SiH3CH3(ads) on C54-TiSi2(111) (Si-term., 5.9 I/nm² preadsorbed) (A = 1.36 nm²) was studied in r²SCAN+rVV10//rev-vdW-DF2 (remark: the same calculation in rev-vdW-DF2 missed its lab check on clean surfaces; the layer has a lower arrangement that the search missed; it binds differently on the clean surface), where its adsorption energy relative to that on the clean surface (positive = destabilized) equals 0.17 eV.